compound, symmetry, case, theory, remark, result
orthorhombic NiCuSbS3, P212121, Fe_Ni, r2SCAN with HSE06 band edges, further charges may be stable, number of singly occupied orbitals in the +1 charge state 3; number of singly occupied orbitals in the 0 charge state 2
monoclinic Ca5BaTe6, C2/m, Ca_i, DD-RSH-CAM, further charges may be stable, trap level Et − Ev (2+/+) 2.54 eV; trap depth Ec − Et (2+/+) 0.14 eV; trap level Et − Ev (+/0) 2.65 eV; trap depth Ec − Et (+/0) 0.04 eV
low-temperature GeS2, Fdd2, "Cl_S, 16b (0.09, 0.27, 0.41)", r2SCAN+rVV10 with HSE06 band edges, -, number of singly occupied orbitals in the +1 charge state 0.00; number of singly occupied orbitals in the 0 charge state 1; number of singly occupied orbitals in the -1 charge state 0.00
monoclinic TiPdTe4, P2/m, -, r2SCAN+rVV10, -, magnetic moment at the Pd site 0.04 μB; magnetic moment at the Ti site 0.14 μB
Pb0.633Ru0.367Te, Fm-3m, random substitutional alloy, r2SCAN+rVV10, "The cell didn't keep the structure that is given, since its atoms moved up to 1.8 Å from their sites, so its values are those of a distorted form", mean Pb–Te bond distance in the given structure 3.35 angstrom; mean Ru–Te bond distance in the given structure 2.84 angstrom
SrMoO3, P4/mmm, -, r2SCAN+U, -, total magnetic moment per atom 0.00 μ_B/atom
SrHf0.875Zr0.125O3, I4/mcm, random substitutional alloy, DFT (r2SCAN), "The cell didn't keep the structure that is given, since the atoms of one kind of site moved 0.35 Å together, so its values are those of a distorted form", mean Hf–O bond distance in the given structure 2.08 angstrom; mean Zr–O bond distance in the given structure 2.09 angstrom
Sc2Ge1.5Si0.5O7, C2/m, random substitutional alloy, hybrid DFT (HSE06), -, calculated Eg^SOC 6.48 eV; calculated lowest direct bandgap 6.52 eV; calculated band gap bowing parameter 0.02 eV